First-principles data

[hybrid DFT (HSE06)] Cu3Au-type TiIr3: mean density of states in a window of roughly ±0.2 eV centred on EF = 0.427 states/eV per atom, mean Fermi speed = 6.576 10⁵ m/s